DFT results

(110) La3Ag2Zn surface [P4/mmm, #123], 7.9 Å thin film by HSE06 hybrid DFT (remark: doubtful: it includes the strain energy of another functional's geometry) → surface energy per unit area 0.85 J/m^2
(100) BaSrCdAs2 surface [Cmc21, #36], 6.7 Å thin film by r2SCAN meta-GGA → E_vac − E_CBM 3.01 eV
beta-LiFePO4, neutral Fe monovacancy (VFe), cell size N_atoms = 28 by TM (remark: doubtful: the moment doesn't fit the electron count, so bands are partly filled on this k-mesh) → M_tot per cell 2.936 Bohr magnetons, largest single-site spin moment (m_max) 1.283 Bohr magnetons
HfSnS2Se2 [P3m1, #156], substitutional Sb impurity at the Sn site (SbSn) (next to 6 Se), substituted fraction x = 1/8 by rev-vdW-DF2 (remark: doubtful: the moment doesn't fit the electron count, so bands are partly filled on this k-mesh) → M_tot per cell 0.678 Bohr magnetons, largest single-site spin moment (m_max) 0.086 Bohr magnetons
(010) La3Bi7 surface [Cmmm, #65], 13.1 Å thin film by DFT (PBEsol) → work function 3.51 eV
TaTiMn4Al2 [P4/mmm, #123] by DFT (PBEsol) → ρ 8.122 g/cm3, mean nearest-neighbor separation 2.551 Å, mean separation ⟨d⟩ between titanium and its 8 closest neighbors 2.547 Å, mean separation ⟨d⟩ between tantalum and its 8 closest neighbors 2.563 Å
Sr3Mg3Ga8 [C2/m], Al substituting for Ga (5-fold site), 1 in 16 by DFT (PBEsol) → electronic DOS in a window of about ±0.4 eV centered on the Fermi energy 0.317 states/eV per atom
(11-20) CrTi2ZrN4 surface [R3m, #160], 4.6 Å thin film by r2SCAN meta-GGA → net magnetic moment μ 0.42 μ_B/atom
GaAl3N2As2 [P3m1, #156], substitutional P impurity at the As site (PAs) (next to 4 Al), substituted fraction x = 1/8 by HSE06 hybrid DFT → electronic DOS in a window of about ±0.4 eV centered on the Fermi energy 0.072 states/eV per atom
TaVMoRu [P4mm], neutral V vacancy, 32-atom cell by r2SCAN meta-GGA → average displacement of first-nearest-neighbor atoms away from the defect site 0.007 Å, max. displacement of host atoms 0.081 Å
MnCu4In [P63mc], (10-10) surface, 12.7 Å film by optPBE-vdW → work function 4.60 eV
NbCrS5 [P21/m, #11], freestanding sheet, 2L by HSE06 hybrid DFT → net magnetic moment μ 0.41 μ_B/atom
(11-20) GdCuO2 surface [R-3m, #166], 5.4 Å thin film by HISS → calculated band gap 3.22 eV
ScCu9In2 [C2/m] by HSE12s → electronic DOS in a window of about ±0.4 eV centered on the Fermi energy 0.398 states/eV per atom
1T-TaS2, substitutional Ni impurity at the Ta site (NiTa), substituted fraction x = 1/9 by r²SCAN+rVV10 → ΔE_sub 2.31 eV
Pt3Cu4 [I4/mmm, #139] by PET-OMat-S (machine-learned potential) → arithmetic mean of the Voigt and Reuss shear moduli 59.71 GPa, modulus of elasticity (Hill average) 161.4 GPa, elastic stiffness coefficient c11 281.6 GPa, elastic stiffness coefficient c12 119.6 GPa, elastic stiffness coefficient c13 164.8 GPa, elastic stiffness coefficient c33 189.3 GPa
(11-20) Au2SnBi surface [P-6m2, #187], 4.5 Å thin film by BLYP → work function 3.75 eV
MnFePt6Ni [Fmm2, #42] by r2SCAN meta-GGA → electronic DOS in a window of about ±0.4 eV centered on the Fermi energy 0.621 states/eV per atom, spin polarization near the Fermi level -7.84 %, largest single-site spin moment (m_max) 3.954 Bohr magnetons, excess enthalpy over a mechanical mixture of Fmmm Mn2Pt6Ni and Fmmm Fe2Pt6Ni -0.393 meV per atom
(110) Rb3RhH6 surface [Fm-3m, #225], 12.2 Å thin film by DFT (PBEsol) → IP 3.59 eV
Ag6GaSn [P4/mmm, #123], substitutional Pb impurity at the Ag site (PbAg) (next to 8 Ag and 4 Ga), substituted fraction x = 1/24 by BEEF-vdW (remark: doubtful) → electronic DOS in a window of about ±0.4 eV centered on the Fermi energy 0.307 states/eV per atom
(110) Co2Ni2GeSi3 surface [Fmm2, #42], 4.4 Å thin film by HSE06 hybrid DFT → net magnetic moment μ 0.33 μ_B/atom
Na2TiTeO6 [R-3, #148], neutral Te on the Ti site (TeTi), supercell size: 40 atoms, reference: pure elements by DFT (PBEsol) → E_form 7.43 eV
Sr3Ca5 [Cmmm, #65], substitutional Y impurity at the Sr site (YSr) (next to 10 Ca and 2 Sr), doped with 16.7% yttrium by HSE06 hybrid DFT → electronic DOS in a window of about ±0.4 eV centered on the Fermi energy 0.953 states/eV per atom
CdZn6O7 [Imm2], neutral O vacancy (site 2 of 4), 28-atom cell, from the pure elements by vdW-DF2 (remark: doubtful: it includes the strain energy of another functional's geometry) → E_form 3.91 eV